Simulation summary

1. amorphous SiO₂ surface with an OH density of 4.1 nm⁻², reaction O-H* + Ru(EtCp)(NC4H4) → O-Ru(EtCp)* + pyrrole (Ru(EtCp)(NC4H4) = (ethylcyclopentadienyl)(pyrrolyl)ruthenium), 1.45 nm² supercell, gas pressure 10 Pa: transition-state theory on r²SCAN+rVV10 (remark: this method missed its lab check on sticking probabilities; a lower path may exist; one patch of a glass that a learned potential made; the slab has a lower form) Arrhenius activation energy of the reaction from the adsorbed state (250 °C) 1.02 eV, log10 of the prefactor of the reaction from the adsorbed state in s⁻¹ (250 °C) 12.6, log10 of the rate constant of the reaction from the adsorbed state in s⁻¹ (250 °C) 2.8, log10 of the reverse rate constant in s⁻¹ (250 °C) 9.5, log10 of the reaction probability per collision (250 °C) -5.8
2. amorphous Al₂O₃ surface with an OH density of 7.2 nm⁻², reaction O-H* + HfCl4 → O-HfCl3* + HCl at a full inhibitor layer of bis(dimethylamino)dimethylsilane (bound by SiMe2(NMe2)2 + H* → SiC4H12N* + C2H7N; 1.8 per nm²), less one molecule per cell,, 1.11 nm² supercell, gas pressure 10 Pa: transition-state theory on r²SCAN+rVV10 (remark: not checked against measurements; one patch of a glass that a learned potential made; the slab has a lower form; with estimated vibrations) Arrhenius activation energy of the reaction from the adsorbed state (250 °C) 0.99 eV, log10 of the prefactor of the reaction from the adsorbed state in s⁻¹ (250 °C) 13.1, log10 of the rate constant of the reaction from the adsorbed state in s⁻¹ (250 °C) 3.6, log10 of the reverse rate constant in s⁻¹ (250 °C) 11.8, Arrhenius activation energy of desorption of the gaseous product (250 °C) 0.21 eV, log10 of the prefactor of desorption of the gaseous product in s⁻¹ (250 °C) 14.5
3. β-Si3N4(0001) with 6.0 OH and 6.0 NH per nm², carrying the product of O-H* + MoO2(acac)2 → O-MoO2(acac)* + Hacac, reaction MoO2(acac)* + H2 → MoHO2* + Hacac, 1.50 nm² supercell, gas pressure 10 Pa: transition-state theory on optB88-vdW//r²SCAN+rVV10 (remark: not checked against measurements; the slab has a lower form) Arrhenius activation energy of the reaction from the adsorbed state (250 °C) 1.26 eV, log10 of the rate constant of the reaction from the adsorbed state in s⁻¹ (250 °C) -2.5, log10 of the reverse rate constant in s⁻¹ (250 °C) 11.0, Arrhenius activation energy of desorption of the gaseous product (250 °C) 0.85 eV, log10 of the rate constant of desorption of the gaseous product in s⁻¹ (250 °C) 10.0, log10 of the reaction probability per collision (250 °C) -16.0
4. Ru(0001) (clean surface), reaction Ru(dmpd)2 → C14H21Ru* + H* (by C-H scission; Ru(dmpd)2 = bis(2,4-dimethylpentadienyl)ruthenium) at a full inhibitor layer of acetic acid (bound by AcOH → C2H3O2* + ½ H2; 7.6 per nm²), less one molecule per cell,, 1.57 nm² supercell, gas pressure 10 Pa: transition-state theory on rev-vdW-DF2//r²SCAN+rVV10 (remark: not checked against measurements; with estimated vibrations) Arrhenius activation energy of the reaction from the adsorbed state (250 °C) 1.86 eV, log10 of the rate constant of the reaction from the adsorbed state in s⁻¹ (250 °C) -5.5, log10 of the reaction probability per collision (250 °C) -20.9
5. amorphous HfO₂ surface with an OH density of 6.7 nm⁻², reaction O-H* + Ru(tmm)(CO)3 → O-Ru(CO)3(tmm·H)* (Ru(tmm)(CO)3 = tricarbonyl(trimethylenemethane)ruthenium) at a full inhibitor layer of (dimethylamino)trimethylsilane (bound by SiMe3(NMe2) + H* → SiC3H9* + C2H7N; 2.5 per nm²), 1.19 nm² supercell, gas pressure 10 Pa: transition-state theory on rev-vdW-DF2//r²SCAN+rVV10 (remark: not checked against measurements; from a constrained structure, not a true saddle; one patch of a glass that a learned potential made; with estimated vibrations) Arrhenius activation energy of the reaction from the adsorbed state (250 °C) 2.26 eV, log10 of the rate constant of the reaction from the adsorbed state in s⁻¹ (250 °C) -9.9, log10 of the reverse rate constant in s⁻¹ (250 °C) 4.2, log10 of the forward rate per site in s⁻¹, ignoring the reverse reaction (250 °C) -19.0
6. pristine TiN(100), reaction [C4H7O]* + Ru(tmm)(CO)3 → [C4H7O]Ru(tmm)(CO)2* + CO (Ru(tmm)(CO)3 = tricarbonyl(trimethylenemethane)ruthenium) at a full inhibitor layer of butanal (bound by butanal → C4H7O* + ½ H2; 5.6 per nm²), 1.78 nm² supercell, gas pressure 10 Pa: transition-state theory on r²SCAN+rVV10 (remark: not checked against measurements; an unconfirmed saddle; its electronic state is in doubt; with estimated vibrations) Arrhenius activation energy of the reaction from the adsorbed state (250 °C) 2.84 eV, log10 of the prefactor of the reaction from the adsorbed state in s⁻¹ (250 °C) 11.3, log10 of the rate constant of the reaction from the adsorbed state in s⁻¹ (250 °C) -16.1
7. W(110) (clean surface), reaction Mo(C6H6)2 → C12H11Mo* + H* (by C-H scission) at a full inhibitor layer of bis(dimethylamino)dimethylsilane (bound by SiMe2(NMe2)2 → SiC4H12N* + C2H6N*; 1.3 per nm²), 1.48 nm² supercell, gas pressure 10 Pa: transition-state theory on rev-vdW-DF2//r²SCAN+rVV10 (remark: not checked against measurements; the inhibitors move aside, over an unknown barrier; with estimated vibrations) Arrhenius activation energy of the reaction from the adsorbed state (250 °C) 0.81 eV, log10 of the rate constant of the reaction from the adsorbed state in s⁻¹ (250 °C) 4.2, log10 of the reverse rate constant in s⁻¹ (250 °C) 8.1